Computed values

Mo at the Pt position (Mo_Pt) in tetragonal platinum monosulfide (1 out of 16) was studied in PET-OMat-S (machine-learned potential), where its substitution energy equals 1.6 eV.
Within r2SCAN, Ga at the Zn position (Ga_Zn) (12-fold site) in monoclinic Mg₇YZn₅ (#5) (1 out of 10) (remark: doubtful) is found to have a substitution energy of -0.1 eV.
Within r2SCAN, Mo substituting for Cr in SrCrO4 (I41/a) (1 in 4) is found to have a substitution energy of -1.3 eV.
S substituting for Cl in VH4O2Cl2 (C2/m) (1 in 10) was studied in r2SCAN (remark: not the ground state), where its substitution energy equals 1.1 eV.